According to r2SCAN ΔSCF on r2SCAN+rVV10 geometries, a Si atom (bonded to 2 F, and to N of the surface) of intact adsorbed SiF2 on bare TiN(100) (coverage 0.86 per nm²) (remark: not checked against measurements) has a core-level Si 2p3/2 binding-energy shift (relative to Si bonded to 2 F in gaseous SiF2, after adding the adsorbate-free surface's work function) of -6.06 eV, an initial-state part of the Si 2p3/2 shift (relative to Si bonded to 2 F in gaseous SiF2, after adding the adsorbate-free surface's work function) of -1.71 eV and a final-state (screening) part of the Si 2p3/2 shift (relative to Si bonded to 2 F in gaseous SiF2, after adding the adsorbate-free surface's work function) of -4.35 eV. At the r2SCAN ΔSCF on r2SCAN+rVV10 geometries level, a Si atom (in Cl5Si2; bonded to 2 Cl and Si, and to 3 O of the surface) of the adsorbed product of the step O-H* + Si2Cl6 → O-Si(SiCl3)Cl2* + HCl (SiCl3 = trichlorosilyl) on hydroxylated monoclinic HfO2(001) surface (7.6 bridging OH/nm²) (adsorbed at a surface density of 0.95 × 10¹⁴ per cm²) (remark: not checked against measurements; the product may have lower forms) shows a core-level Si 2p3/2 binding-energy shift (relative to Si bonded to 3 Cl and Si in gaseous Si2Cl6) of -1.98 eV, an initial-state part of the Si 2p3/2 shift (relative to Si bonded to 3 Cl and Si in gaseous Si2Cl6) of -0.80 eV and a final-state (screening) part of the Si 2p3/2 shift (relative to Si bonded to 3 Cl and Si in gaseous Si2Cl6) of -1.18 eV. According to HSE06 ΔSCF on r2SCAN+rVV10 geometries, a Si atom (in C4H13N2Si; bonded to H and 2 N, and to Si of the surface) of the adsorbed product of the step Si-H* + SiH(NMe2)3 → Si-SiH(NMe2)2* + HNMe2 on (100)-oriented Si0.5Ge0.5 in the 2×1 dimer reconstruction with one chemisorbed H at every dimer atom (adsorbed at a surface density of 0.82 × 10¹⁴ per cm²) (remark: not checked against measurements; one random arrangement of the alloy; the product may have lower forms) has a core-level Si 2p3/2 binding-energy shift (relative to Si bonded to H and 3 N in gaseous SiH(NMe2)3) of -1.23 eV. According to HSE06 ΔSCF on r2SCAN+rVV10 geometries, a Si atom (in Cl5Si2; bonded to 3 Cl and Si) of the adsorbed product of the step O-H* + Si2Cl6 → O-Si(SiCl3)Cl2* + HCl (SiCl3 = trichlorosilyl) on OH/H-terminated GaAs(110) (one OH on each top-layer Ga, one H on each top-layer As) (adsorbed at a surface density of 0.74 × 10¹⁴ per cm²) (remark: not checked against measurements; the surface is metastable, as it has a lower form; the product may have lower forms) has a core-level Si 2p3/2 binding-energy shift (relative to Si bonded to 3 Cl and Si in gaseous Si2Cl6) of -1.23 eV. According to r2SCAN ΔSCF on r2SCAN+rVV10 geometries, a Si atom (in F2Si; bonded to 2 F, and to Cl and Si of the surface) of reacted SiF2 (turned into ClF2Si (with Cl from the slab, on Si)) on Si(100)-(2×1) with two Cl atoms per dimer, one at each end (adsorbed at a surface density of 0.85 × 10¹⁴ per cm²) (remark: not checked against measurements; other products may be lower) has a core-level Si 2p3/2 binding-energy shift (relative to Si bonded to 2 F in gaseous SiF2) of -2.13 eV, an initial-state part of the Si 2p3/2 shift (relative to Si bonded to 2 F in gaseous SiF2) of 1.03 eV and a final-state (screening) part of the Si 2p3/2 shift (relative to Si bonded to 2 F in gaseous SiF2) of -3.16 eV. According to PBEsol ΔSCF on r2SCAN+rVV10 geometries, a Si atom (in Cl3Si; bonded to 3 Cl, and to 3 Co of the surface) of the adsorbed product of the step SiCl4 → SiCl3* + Cl* on bare Co(0001) (coverage 1.19 per nm²) (remark: not checked against measurements; the product may have lower forms) has a core-level Si 2p3/2 binding-energy shift (relative to Si bonded to 4 Cl in gaseous SiCl4, after adding the adsorbate-free surface's work function) of -3.58 eV. According to r2SCAN ΔSCF on r2SCAN+rVV10 geometries, a Si atom (in C3H9Si; bonded to 3 C, and to O of the surface) of reacted SiMe3Cl (split into C3H9Si (on O) and Cl (on Zr)) on fluorinated m-ZrO2(001) with 7.5 bridging F/nm² (adsorbed at a surface density of 0.93 × 10¹⁴ per cm²) (remark: not checked against measurements; other products may be lower) has a core-level Si 2p3/2 binding-energy shift (relative to Si bonded to 3 C and Cl in gaseous SiMe3Cl) of -0.69 eV, an initial-state part of the Si 2p3/2 shift (relative to Si bonded to 3 C and Cl in gaseous SiMe3Cl) of 0.37 eV and a final-state (screening) part of the Si 2p3/2 shift (relative to Si bonded to 3 C and Cl in gaseous SiMe3Cl) of -1.06 eV. At the PBEsol ΔSCF on r2SCAN+rVV10 geometries level, a Si atom (bonded to N and 3 C) of intact adsorbed trimethyl(pyrrolidino)silane on hydroxyl-covered anatase TiO2(001) with a terminal OH density of 4.7 × 10¹⁴ cm⁻² (adsorbed at a surface density of 0.78 × 10¹⁴ per cm²) (remark: not checked against measurements; the real surface's full reconstruction is left out; at best metastable, as a reacted form is lower) shows a core-level Si 2p3/2 binding-energy shift (relative to Si bonded to N and 3 C in gaseous SiMe3(NC4H8)) of 0.13 eV. At the HSE06 ΔSCF on r2SCAN+rVV10 geometries level, a Si atom (in C8H24GeO2SbSi2; bonded to 3 C and Sb; one of 2 alike) of the adsorbed product of the step O-Ge(OMe)3* + Sb(SiMe3)3 → O-Ge(OMe)2(Sb(SiMe3)2)* + SiMe3(OMe) (earlier: Ge(OMe)4 binds at O-H and loses OMe as MeOH) on α-cristobalite SiO2 (101) with silanol number α_OH = 4.9 nm⁻² (single silanols) (adsorbed at a surface density of 0.61 × 10¹⁴ per cm²) (remark: not checked against measurements; the product may have lower forms; less sure, as electrons probably drifted into a level that the hole pulls down) shows a core-level Si 2p3/2 binding-energy shift (relative to Si bonded to 3 C and Sb in gaseous Sb(SiMe3)3) of 0.52 eV. At the PBEsol ΔSCF on r2SCAN+rVV10 geometries level, a Si atom (bonded to 3 O and C) of intact adsorbed (3-aminopropyl)triethoxysilane on bare (111)-oriented copper surface (adsorbed at a surface density of 0.67 × 10¹⁴ per cm²) (remark: not checked against measurements; the hole is probably overscreened in this small cell) shows a core-level Si 2p3/2 binding-energy shift (relative to Si bonded to 3 O and C in gaseous APTES, after adding the adsorbate-free surface's work function) of -0.11 eV. At the PBEsol ΔSCF on r2SCAN+rVV10 geometries level, a Si atom (bonded to 4 Br, and to O of the surface) of intact adsorbed SiBr4 on (2×2)-O/Ru(0001) (0.25 ML, hcp hollow) (adsorbed at a surface density of 0.99 × 10¹⁴ per cm²) (remark: not checked against measurements; at best metastable, as a reacted form is lower) shows a core-level Si 2p3/2 binding-energy shift (relative to Si bonded to 4 Br in gaseous SiBr4, after adding the adsorbate-free surface's work function) of -2.16 eV. At the r2SCAN ΔSCF on r2SCAN+rVV10 geometries level, a Si atom (bonded to 2 H, and to 4 Mo of the surface) of intact adsorbed SiH2 on bare (110)-oriented molybdenum surface (adsorbed at a surface density of 0.89 × 10¹⁴ per cm²) (remark: not checked against measurements; at best metastable, as a reacted form is lower) shows a core-level Si 2p3/2 binding-energy shift (relative to Si bonded to 2 H in gaseous SiH2, after adding the adsorbate-free surface's work function) of -4.55 eV, an initial-state part of the Si 2p3/2 shift (relative to Si bonded to 2 H in gaseous SiH2, after adding the adsorbate-free surface's work function) of -0.18 eV and a final-state (screening) part of the Si 2p3/2 shift (relative to Si bonded to 2 H in gaseous SiH2, after adding the adsorbate-free surface's work function) of -4.37 eV. According to PBEsol ΔSCF on r2SCAN+rVV10 geometries, a Si atom (in C3H9Si; bonded to 3 C, and to O of the surface) of reacted SiMe3Cl (split into C3H9Si (on O) and Cl (on Al)) on bare amorphous Al2O3 (coverage 0.90 per nm²) (remark: not checked against measurements; one small patch, and a learned potential made the glass; other products may be lower) has a core-level Si 2p3/2 binding-energy shift (relative to Si bonded to 3 C and Cl in gaseous SiMe3Cl) of -0.32 eV. According to PBEsol ΔSCF on r2SCAN+rVV10 geometries, a Si atom (in Cl5Si2; bonded to 3 Cl and Si) of the adsorbed product of the step S-H* + Si2Cl6 → S-Si(SiCl3)Cl2* + HCl (SiCl3 = trichlorosilyl) on zinc-blende ZnS(110) with one H2S per outermost Zn, two thirds intact and one third as SH + H (adsorbed at a surface density of 0.82 × 10¹⁴ per cm²) (remark: not checked against measurements; the surface is metastable, as it has a lower form; the product may have lower forms) has a core-level Si 2p3/2 binding-energy shift (relative to Si bonded to 3 Cl and Si in gaseous Si2Cl6) of -1.49 eV. At the RPBE ΔSCF on r2SCAN+rVV10 geometries level, a Si atom (bonded to O and 3 C) of intact adsorbed SiMe3(OMe) on clean, distorted cubic TaN(100) surface (adsorbed at a surface density of 0.65 × 10¹⁴ per cm²) (remark: not checked against measurements; the thin slab distorts; the surface is metastable, as it has a lower form; the slab is probably too thin, so it may be 0.4 eV off; at best metastable, as a reacted form is lower; the hole is probably overscreened in this small cell) shows a core-level Si 2p3/2 binding-energy shift (relative to Si bonded to O and 3 C in gaseous SiMe3(OMe), after adding the adsorbate-free surface's work function) of -0.35 eV. According to PBEsol ΔSCF on r2SCAN+rVV10 geometries, a Si atom (in H2ISi; bonded to 2 H and I, and to O of the surface) of reacted SiH2I2 (split into H2ISi (on O and Zn) and I (on Zn)) on bare wurtzite ZnO(10-10) surface (adsorbed at a surface density of 0.75 × 10¹⁴ per cm²) (remark: not checked against measurements; other products may be lower) has a core-level Si 2p3/2 binding-energy shift (relative to Si bonded to 2 H and 2 I in gaseous SiH2I2) of -1.08 eV.